Calculated properties

harmonic transition-state theory on r2SCAN+rVV10//rev-vdW-DF2 run on surface reaction CH2CCH2_ads → CH2CCH_ads + H_ads on single-crystal Mo(111) (remark: the same calculation in rev-vdW-DF2 missed its lab check on barriers) finished: log10 of the rate constant of the forward reaction in s⁻¹ at 200 °C = 11.8, log10 of the rate constant of the forward reaction in s⁻¹ at 300 °C = 12.0, log10 of the rate constant of the forward reaction in s⁻¹ at 400 °C = 12.1, lg(k_rev/s⁻¹) at 300 °C, site-normalised, unit coverages = 3.0, base-10 logarithm of the reactive sticking coefficient at 300 °C = 0.0